Simulation summary

orthorhombic AlHf2O3 [Cmcm, #63]; DFT (r2SCAN); theoretical Eg: 0.0 eV
orthorhombic InGaTiO5 [Pnma, #62]; DFT (r2SCAN); theoretical Eg: 2.9 eV
TlFeO2 [P-62c]; hybrid DFT (HSE06); theoretical Eg: 2.7 eV
NaPmO2 [R-3m]; DFT (r2SCAN) (remark: 4f levels left out); theoretical Eg: 4.7 eV